Simulation summary

monoclinic Ag2CO3, Se_C, substituted fraction x = 1/6
functional: HSE06
theoretical max. energy gap near E_F: 2.099 eV
theoretical HOMO-LUMO energy gap ΔE_HL: 2.099 eV
observed: undoped Ag2CO3 (monoclinic, P21/m): band gap = 2.5 eV

AlInN2 [Pmm2, No. 25]
functional: DD-RSH-CAM
theoretical max. energy gap near E_F: 2.144 eV
theoretical HOMO-LUMO energy gap ΔE_HL: 2.144 eV
observed: Al0.5In0.5N (alloy, wurtzite, P63mc): optical gap = 2.56 eV (film, sputtered on sapphire, degenerate n-type 10^20-10^21 cm-3, Burstein-Moss shifted)